Simulation summary

Zr<sub>2</sub>Co<sub>2</sub>Au [Immm]
functional: EAM (force field)
remark: doubtful: it relaxed to a cell whose proportions differ from the given one's by over 8%
volume: 17 Å³/atom

CsNbCl6 [R-3]
functional: GGA-PBEsol
shear modulus (Hill average): 5.69 GPa
Young's modulus (Hill average): 14.49 GPa
elastic constant C11: 18.29 GPa
elastic constant C12: 6.39 GPa
elastic constant C13: 5.13 GPa

Zn<sub>2</sub>STe [P3m1]
functional: PET-OMAD-S (machine-learned potential)
elastic constant C44: 19.84 GPa
Poisson's ratio (Hill average): 0.306
longitudinal speed of sound in a polycrystal: 4.282 km/s
transverse speed of sound in a polycrystal: 2.263 km/s
elastic Debye temperature: 263.0 K

rucklidgeite (PbBi<sub>2</sub>Te<sub>4</sub>)
functional: r²SCAN+rVV10
lowest optical phonon at the zone centre (negative if imaginary): 28.51 cm⁻¹

CdZn3Te4 [P-4m2], -0.8% biaxial strain in the (001) plane
functional: SevenNet-0 (machine-learned potential)
volume: 31 Å³/atom

Mo<sub>2</sub>RuAl [Immm]
functional: HSE06 hybrid DFT
volume: 14 Å³/atom

TiPtAg [P4/nmm]
functional: GGA-PBEsol
volume: 16 Å³/atom

alpha-Ga2O3 [R-3c], -2.4% biaxial strain in the (10-10) plane
functional: HISS
computed smallest direct gap: 6.254 eV
lab value: unstrained Ga2O3 (α (corundum), R-3c): smallest direct gap 5.3 eV

TaNb<sub>5</sub>N<sub>6</sub> [P-6m2]
functional: MACE-MPA-0 (machine-learned potential)
energy of formation: -1.1 eV/atom

InAl<sub>3</sub>N<sub>2</sub>As<sub>2</sub> [Cm]
functional: r2SCAN meta-GGA
volume: 17 Å³/atom

AlPSiSe [P3m1]
functional: SCAN+rVV10
hole mass (harmonic mean over directions): 0.447 m_e

AlB2-type TaB<sub>2</sub> [P6/mmm], +2.4% biaxial strain in the (10-10) plane, other dimensions held
functional: r2SCAN meta-GGA
density of states within about 0.2 eV of the Fermi level: 0.359 states/eV per atom
mean Fermi velocity: 8.428 10⁵ m/s
energy relative to the unstrained cell: 23.40 meV/atom
mean in-plane stress, positive in tension: 16.21 GPa

HfZrTiN3 [P63mc]
functional: optB88-vdW
remark: doubtful: it includes the strain energy of another functional's geometry
energy of formation: -1.9 eV/atom

TlVTe<sub>3</sub> [C222<sub>1</sub>]
functional: MACE-MPA-0 (machine-learned potential)
energy of formation: -0.3 eV/atom

Sr<sub>2</sub>CdO<sub>3</sub> [Immm]
functional: GGA-PBEsol
static permittivity: 35

CaGa<sub>2</sub>S<sub>2</sub>Te<sub>2</sub> [C2]
functional: DFT-LDA
computed smallest direct gap: 2.014 eV